First-principles data

formula & space group & case & functional & remark & result & measured \\
\hline
Ba₅P₄ & Cmce, No. 64 & +3% isotropic strain within the (001) plane & r2SCAN & without LO-TO splitting & highest-frequency Γ mode without LO–TO splitting 362 cm-1 & - \\
NaLiCdO₂ & C2/m, No. 12 & +0.75% isotropic strain within the (001) plane & EV93 & - & theoretical minimum vertical band gap 1.486 eV & - \\
wurtzite GaN & P6₃mc, No. 186 & shear strain of +1.5% between the [0001] and [11̄00] directions & mTASK & - & theoretical band gap 2.80 eV & unstrained GaN (P63mc): band gap = 3.39 eV (bulk) \\
MgZrZn₂ & Fm3̄m, No. 225 & - & r2SCAN & - & formation energy per atom -0.23 eV atom⁻¹ & - \\